DFT results

| formula | space group | system | theory | remark | result |
|---|---|---|---|---|---|
| B5P2AsSb2 | Imm2 | (010) surface, 5.1 Å film | DFT-r2SCAN | doubtful | work function 5.4 eV |
| Ba2Au2Sn | Immm | - | DFT (LDA) | - | formation energy -0.8 eV per atom |
| trigonal CdHgS₂ | P3m1 | - | DFT-HSE06 | - | computed widest gap near the Fermi level 1.131 eV; computed gap between filled and empty levels 1.131 eV |
| CsVS2O8 | P-3 | neutral Li interstitial, 36-atom cell | PBE0-1/3 | doubtful | computed widest gap near the Fermi level 3.076 eV |
| double perovskite lanthanum zinc titanate | - | O-site Cl (site 3 of 3), substituted fraction x = 1/24 | MACE-MPA-0 (machine-learned potential) | - | substitution energy 2.8 eV |
| CaYIn6 | P4/mmm | Hf substituting for Y, 1 in 4 | DFT-r2SCAN | - | lattice constant a 4.629 Å; lattice constant c 9.234 Å; mean distance from the doped site to its 12 nearest neighbours 3.213 Å; change in volume per atom -1.417 % |
| hexagonal Rh₆BSn₄ | P6₃/mmc | B-site P, substituted fraction x = 1/4 | r2SCAN+SOC | - | density of states within about 0.4 eV of the Fermi level 0.278 states/eV per atom |
| NbFeNiGa | I-4m2 | (100) surface, 5.8 Å film | mBEEF | - | density of states within about 0.2 eV of the Fermi level 0.967 states/eV per atom |
| tetragonal YRh₄Si₂ | P4₂/mnm | neutral vacant Y site, 28-atom supercell, elemental reference states | PET-OMAD-S (machine-learned potential) | - | formation energy 4.3 eV |
| CdHg4Te5 | Imm2 | (100) surface, 9.2 Å film | DFT-r2SCAN | doubtful: the cells may differ in a second way, such as a distortion that only some of them made, so their differences needn't come from the stated change | ionization energy 5.2 eV |
| Ta2MoSi2 | P4/mbm | (100) surface, 13.1 Å film | HSE03 | - | density of states within about 0.2 eV of the Fermi level 0.358 states/eV per atom |
| monoclinic Sn₃GeSi₂ | Cm | - | DFT-PBEsol | - | volume 27 Å³ per atom |
| orthorhombic Ru₃GaAl₂ | Cmmm | neutral vacant Ga site, 24-atom supercell, elemental reference states | vdW-DF-C09 | doubtful: it includes the strain energy of another functional's geometry | formation energy 3.9 eV |
| hexagonal Y₆NiSn₂ | P6̄2m | neutral Ni on the Sn site, 27-atom supercell, elemental reference states | PET-OMat-S (machine-learned potential) | - | formation energy 1.6 eV |
| Nb5B2As | Fmmm | neutral Nb vacancy (14-fold site), 32-atom cell | DFT-HSE06 | - | density of states within about 0.4 eV of the Fermi level 0.323 states/eV per atom |
| Ce2NiGa10 | I4/mmm | neutral Ni-on-Ga antisite (site 1 of 4), 26-atom cell | DFT-r2SCAN | doubtful: the cells may be in different spin or electronic states, so their differences needn't come from the stated change | density of states within about 0.4 eV of the Fermi level 0.450 states/eV per atom; spin polarisation near the Fermi level 38.27 %; net spin moment of the cell 4.166 μB; largest spin moment on one atom 1.003 μB |
| HfPtSi2 | Pmn21 | - | DFT-r2SCAN | - | lattice constant a 4.057 Å; lattice constant b 5.766 Å; lattice constant c 5.257 Å; density 11.61 g/cm³; mean distance to the nearest neighbour 2.580 Å; shortest distance between two atoms 2.523 Å |
| orthorhombic thallium nickelate(100) surface | Pnma | slab thickness = 8.0 Å | DFT-HSE06 | doubtful | electron affinity 6.3 eV |
| WRh5 | P-62m | neutral Rh vacancy (next to 9 Rh and 3 W), 36-atom cell | HISS | - | density of states within about 0.4 eV of the Fermi level 0.655 states/eV per atom |
| orthorhombic GdSI | Pmmn | nanosheet, 1-layer | rVV10 | - | ionization energy 6.6 eV |
| trigonal Nb₅V₂CN₆ | P3m1 | - | AM05 | doubtful: it includes the strain energy of another functional's geometry | formation energy -1.2 eV per atom |
| monoclinic In₇AsSb₆ | Cm | In-site Pb (site 7 of 7), substituted fraction x = 1/21 | DFT (LDA) | - | density of states within about 0.4 eV of the Fermi level 0.108 states/eV per atom |
| cubic UAgCu₄ | F4̄3m | U-site Ta, substituted fraction x = 1/4 | DFT-PBEsol | not the ground state | lattice constant a 6.975 Å; mean distance from the doped site to its 16 nearest neighbours 2.866 Å; change in volume per atom -2.490 % |
| CaYAuSn | F-43m | (110) surface, 10.3 Å film | HISS+SOC | doubtful: it includes the strain energy of another functional's geometry | surface energy 0.7 J/m² |
| monoclinic CsAlTe₂ | C2/c | Te-site Se, substituted fraction x = 1/24 | DFT-HSE06 | - | computed widest gap near the Fermi level 2.857 eV; computed gap between filled and empty levels 2.857 eV |
| hexagonal HfMoNi₆ | P6̄m2 | Ni-site Mn (site 1 of 2), substituted fraction x = 1/18 | MGGAC | - | density of states within about 0.4 eV of the Fermi level 0.747 states/eV per atom |
| K2P2O5F2 | C2/c | neutral Cu interstitial, 44-atom cell | DFT-PBEsol | - | computed widest gap near the Fermi level 2.538 eV; computed gap between filled and empty levels 0.000 eV |
| orthorhombic CdHg₃ZnSe₅ | Imm2 | neutral Zn on the Hg site (site 1 of 3), 30-atom supercell, elemental reference states | DFT-r2SCAN | - | formation energy -1.1 eV |
| HfWRuC | P-6m2 | Cr substituting for W, 1 in 8 | DFT-PBEsol | - | substitution energy 0.4 eV |
| tetragonal NbW₂Si₆ | I4/mmm | - | TM | - | density of states within about 0.2 eV of the Fermi level 0.215 states/eV per atom |
| hexagonal Zr₃RhNi₂Ga₃ | P6̄2m | - | DFT-PBEsol | - | formation energy -0.7 eV per atom |
| orthorhombic TaAlB(001) surface | Cmcm | slab thickness = 4.6 Å | HISS | doubtful: it includes the strain energy of another functional's geometry | surface energy 2.8 J/m² |